Ga3PAs2 (C2/m), C2/m order with 50% unlike pairs by HSE06 (remark: doubtful: it includes the strain energy of another functional's geometry) => energy per atom referenced to the C2/m-ordered phase with 56% unlike pairs -5.367 meV per atom